Computed values

Compound, Symmetry, System, Method, Remark, Isotropic part of the ¹¹⁵In hyperfine interaction [MHz], Anisotropic ¹¹⁵In hyperfine interaction constant b (A∥ = a + 2b) [MHz]
bixbyite In2O3, #206, "In vacancy (V_{In}), charge +2, spin 3/2, on the In site with 6 O at a mean 2.19 Å, about C2 symmetry, nucleus: In with 6 O at 2.10 to 2.27 Å, 2.27 Å from the atom with the most spin, mean of 2 alike", PBEsol on HSE06 geometries, "a lower, rearranged state exists; the state is in doubt; the ground state is unsure; not a gapped ground state in this method; the isotropic part lacks core polarization", -45.5, -0.42